With r2SCAN+rVV10, we obtain for the reaction La-O + H2O → La-OH + H-O of one molecule with one La-O bond in amorphous LaAlO3 (at one 2.67 Å bond picked as typical, with the attacked La bonded to 7 O, and the leaving O to 1 Al and 3 La at angles of 100°, 102° and 103° to the bond, in the product) (remark: a learned potential made the glass; other bonds change too; the molecule falls apart with no barrier) a Bader effective charge of the La being attacked of 2.11 e, a partial charge (Bader) on the leaving O of -1.46 e, a Bader charge q of the O from the incoming molecule of -1.47 e and a Bader charge of the transferred hydrogen of 0.62 e.